Q: What does HSE06 give for Ba6TiO8 [Fm-3m]?
A: The volume is 20 Å³ per atom.

Q: What does vdW-DF give for intermetallic NbRuFeIn [F-43m] (-1.5% biaxial strain in the (001) plane)?
A: The density of states within about 0.2 eV of the Fermi level is 0.280 states/eV per atom, the mean Fermi velocity is 1.897 10⁵ m/s, the energy relative to the unstrained cell is 7.146 meV/atom and the mean in-plane stress, positive in tension is -4.564 GPa.

Q: What does r2SCAN give for the vanadium chromium carbide VCrC [P-31m]?
A: The density is 6.231 g/cm³, the mean distance to the nearest neighbour is 1.977 Å, the lattice constant a is 4.911 Å, the lattice constant c is 8.800 Å and the mean distance from the C site to its 6 nearest neighbours is 1.983 Å.

Q: What does HSE06 give for SrPtGe [P213]?
A: The density of states within about 0.4 eV of the Fermi level is 0.186 states/eV per atom.

Task: estimate the r2SCAN result for MgCd3Ga5 [Fmm2] (+2.4% shear strain between [100] and [001]).
Answer: mean distance to the nearest neighbour 2.921 Å, shortest distance from Mg to its first shell of neighbours 2.937 Å and longest distance from Mg to its first shell of neighbours 3.071 Å

Q: What does HSE06 give for Ge3Si2C [P3m1] (at 2 GPa)?
A: The density of states within about 0.4 eV of the Fermi level is 0.059 states/eV per atom.

Q: What does HSE06 give for Ag2ZnSiS4 [Pc] (+1.5% uniaxial strain along [010])?
A: The longest distance from Si to its first shell of neighbours is 2.139 Å and the mean transverse strain is -0.490 %.

Task: estimate the SevenNet-0 (machine-learned potential) result for intermetallic ZrRh6Al [P4/mmm] (+2% biaxial strain in the (001) plane).
Answer: volume 15 Å³ per atom